DFT results

When SrBe2P2 [I4/mmm] is calculated with DFT-LDA (remark: doubtful), the mean electronic dielectric constant ε∞ is 11.86 and the n∞ (orientational average) is 3.444. When Mg2ZnAl3Sb3Te3 [Cm, #8] is calculated with DFT (PBEsol), the mean electronic dielectric constant ε∞ is 9.289 and the n∞ (orientational average) is 3.048. We ran DFT (PBEsol) on BeZnTe2 [Pmc2_1, #26] and found that its mean electronic dielectric constant ε∞ is 8.147 and its n∞ (orientational average) is 2.854. We ran DFT (PBEsol) on BeCd3Te2Se2 [Cmm2, #35] (remark: doubtful) and found that its mean electronic dielectric constant ε∞ is 8.220 and its n∞ (orientational average) is 2.867.